DFT results

a 6-layer stack of WSe2 in AbA BcB CaC AbA BcB AbA stacking, sites lettered from the bottom, anions in capitals; r2SCAN+rVV10 (remark: not checked against measurements); interlayer binding energy per unit area per interface 21.93 meV Å⁻²
vertical heterostructure of bottom WS₂ (AbA), middle MoS₂ (BcB) and top WS₂ (CbC) monolayers, registry given bottom first, anions in caps, strained to a shared lattice constant a; rev-vdW-DF2 (remark: not checked against measurements; this method probably binds layers somewhat too strongly); interlayer binding energy per unit area per interface 22.72 meV Å⁻²
bilayer of WSiGeN4 (N-Si-N-W-N-Ge-N from the bottom) on MoSi2N4 sliding from AbBcBbA BcCaCcB to AbBcBbA CaAbAaC stacking, registry given bottom first, anions in caps, strained to a shared lattice constant a; rev-vdW-DF2 (remark: not checked against measurements; this method probably binds layers somewhat too strongly); interlayer binding energy (in AbBcBbA CaAbAaC stacking) 23.13 meV/Å²; sliding barrier (out of AbBcBbA CaAbAaC stacking) 12.31 meV per unit cell; sliding barrier per area (out of AbBcBbA CaAbAaC stacking) 1.655 meV/Å²; sliding barrier (out of AbBcBbA BcCaCcB stacking) 12.27 meV per unit cell
van der Waals heterostructure of monolayer PtS₂ on polar monolayer Ga₂Te₃ (α-In₂Se₃ structure), 30°-twisted 2×2-on-√3×√3 heterostructure, misfit strain in the polar layer, its octahedral side in contact, its dipole directed away from PtS₂; optB86b-vdW (remark: not checked against measurements; rough, as the gap is nearly or fully closed; sensitive to the choice of valence shells); interlayer binding energy 18.22 meV Å⁻²; interlayer distance between facing atomic planes 3.310 Å
a parallel bilayer of GaSe-type AlS sliding from AbbA BccB to AbbA CaaC stacking, sites lettered from the bottom, anions in capitals; rev-vdW-DF2 (remark: not checked against measurements; this method probably binds layers somewhat too strongly); interlayer binding energy 16.71 meV Å⁻²; barrier to relative in-plane translation of the layers 12.40 meV per unit cell; interlayer sliding barrier per unit area 1.126 meV Å⁻²
monolayer boron phosphide on a polar monolayer of α-In2Se3-type Ga2Se3, 2×2 on √3×√3 cells, rotated by 30°, the polar layer strained to fit, the polar layer's dipole away from boron phosphide, which lies on its sixfold side; rev-vdW-DF2 (remark: not checked against measurements; sensitive to the choice of valence shells); interlayer binding energy 16.52 meV Å⁻²; interlayer distance between facing atomic planes 3.580 Å
5-layer stack of BN in Ab Ca Ac Ba Ab stacking, stacking written from the bottom layer up, anion sites capitalized; rev-vdW-DF2 (remark: not checked against measurements; this method probably binds layers somewhat too strongly); interlayer binding energy per unit area per interface 21.24 meV Å⁻²
single sheet of AlS in the GaSe structure type on a polar single sheet of Ga₂S₃ in the α-In₂Se₃ structure type, 1×1/1×1 commensurate cells, polar layer strained to fit, polarization directed away from AlS (GaSe type), which sits on the polar layer's sixfold face; r2SCAN+rVV10 (remark: not checked against measurements); interlayer binding energy 15.91 meV Å⁻²; interlayer distance between facing atomic planes 3.210 Å; voltage of the top-side vacuum with respect to the bottom-side vacuum -1.575 V; electron transfer from the polar layer to GaSe-type AlS -1.48 ×10¹² cm⁻²